DFT results

EAM (force field) run on Co2AgNi (P4/mmm, #123) finished: shear modulus (VRH average) = 47.25 GPa, Young's modulus (Voigt–Reuss–Hill average) = 128.0 GPa, elastic modulus C11 = 178.6 GPa, elastic modulus C12 = 130.1 GPa, elastic modulus C13 = 129.1 GPa, elastic modulus C33 = 181.8 GPa